Computed values

Calculations on a (101) slab of Mo3Nb2Ta [P4/mmm, no. 123] (9.1 Å film) with r2SCAN yield a nearest-neighbor distance averaged over all atoms of 2.674 Å, a slab thickness d between the centres of the outermost atoms of 7.772 Å and a minimum distance between any two atoms of 2.599 Å.
With HSE06, we obtain for BaIn6Al2 [P4/mmm] a theoretical Eg of 0.0 eV.
With r2SCAN+SOC, we obtain for a (11-20) slab of Zr2Se [P63/mmc, no. 194] (5.2 Å film) an E_vac − EF of 3.6 eV.
Calculations on Pt substituting for Pd (next to 6 Au and 6 Pd) in Pd5Au6 [C2/m] (1 in 15) with HSE06 yield a density of states N(E) averaged over approximately EF ± 0.4 eV of 0.404 states/eV per atom.
Calculations on In3Ga5Te4Se4 [Pm] with HSE06+D3(BJ) yield a theoretical widest gap in the density of states around EF of 1.199 eV and a theoretical gap between the highest occupied and lowest unoccupied levels of 1.199 eV.
With HSE06, we obtain for a Sc dopant on a W site in AlWO4 [C2/m, no. 12] (1 in 6) a theoretical gap between the highest occupied and lowest unoccupied levels of 1.574 eV, a total magnetic moment per cell of 1 Bohr magnetons and a highest spin magnetic moment among all atomic sites of 0.300 Bohr magnetons.
With N12, we obtain for Na6AsPS8 [Pm] a R(589 nm) of 12.49 %, an index of refraction n for 589 nm light of 2.093, an imaginary refractive index (589 nm) of 0.000, an index of refraction n for 193 nm light of 2.127 and an imaginary refractive index (193 nm) of 1.474.
With HSE06, we obtain for a (100)-oriented film of Hf3Si (about 11 Å thick) a theoretical Eg of 0.0 eV.
Calculations on Ti3MnC2As2 [P3m1, no. 156] with HSE06 yield a density of states N(E) averaged over approximately EF ± 0.4 eV of 0.313 states/eV per atom, a spin polarization P close to the Fermi level of -25.91 % and a highest spin magnetic moment among all atomic sites of 3.029 Bohr magnetons.
Calculations on TaVC2 [C2/m, no. 12] with r2SCAN yield a density of states N(E) averaged over approximately EF ± 0.4 eV of 0.433 states/eV per atom.
With r2SCAN, we obtain for Ca2Pt3NiGe4 [P-4m2] a density of states N(E) averaged over approximately EF ± 0.4 eV of 0.467 states/eV per atom.
Calculations on a Zn dopant on a Ni site (site 3 of 4) in Ni7Pt5Fe2 [P4/mmm, no. 123] (7.14% Zn) with r2SCAN yield a lattice parameter along the a axis of 2.718 Å, a unit-cell parameter c of 24.08 Å, a mean dopant–neighbour distance over the 12 closest atoms of 2.665 Å and a relative change in volume per atom of 0.512 %.
Calculations on Sn2TiZr2Se10 [P3m1, no. 156] with PBEsol+DMFT yield a largest paramagnetic-state d-shell local moment at long times of 0.051 Bohr magnetons and a maximum short-time (τ = 0) d-shell moment of 1.435 Bohr magnetons.
Calculations on a (11-20) slab of NbHfCN [P3m1, no. 156] (4.7 Å film) with LDA (remark: doubtful: it includes the strain energy of another functional's geometry) yield an E_surf of 3.5 J/m².
With optB88-vdW, we obtain for the neutral Br vacancy in iron(III) oxide bromide [P2/c, no. 13] (24-atom cell, from the pure elements) (remark: doubtful: it includes the strain energy of another functional's geometry) a defect formation enthalpy ΔHf of 2.4 eV.
With r2SCAN, we obtain for Zn substituting for Ni in NiCuGa4 [Fmmm] (1 in 4) (remark: doubtful: the k-mesh, or the interpolation on it, may be too coarse) a lattice parameter along the a axis of 8.566 Å, a b-axis lattice constant of 8.425 Å and a unit-cell parameter c of 9.934 Å.
With M05-2X, we obtain for As substituting for Al in ZnAl2O4 spinel [Fd-3m] (1 in 16) a theoretical widest gap in the density of states around EF of 7.014 eV and a theoretical gap between the highest occupied and lowest unoccupied levels of 7.014 eV.
With r2SCAN+rVV10, we obtain for Sn12CuAu6 [R-3, no. 148] an enthalpy of formation of 0.0 eV per atom.
With r2SCAN, we obtain for a (010) slab of IrCeSb [Pnma, no. 62] (4.5 Å film) a nearest-neighbor distance averaged over all atoms of 2.636 Å, a slab thickness d between the centres of the outermost atoms of 2.988 Å and a minimum distance between any two atoms of 2.628 Å.
Calculations on TaMnRh6 [P4/mmm] with MACE-MPA-0 (machine-learned potential) yield an enthalpy of formation of -0.4 eV per atom.
With HISS, we obtain for a Ge dopant on an In site in InAuMg2 [P4/mmm, no. 123] (1 in 8) a density of states N(E) averaged over approximately EF ± 0.4 eV of 0.274 states/eV per atom.
Calculations on Ni4PdCo3 [R3m, no. 160] with EAM (force field) yield a c44 of 57.70 GPa and a Poisson's ratio νH in the Hill approximation of 0.331.
With PBEsol, we obtain for Cu3Pd13 [Amm2, no. 38] a density of states N(E) averaged over approximately EF ± 0.4 eV of 1.435 states/eV per atom.
Calculations on BiBa5SbO2 [Cm, no. 8] with HSE06 yield a V/N of 35 Å^3/atom.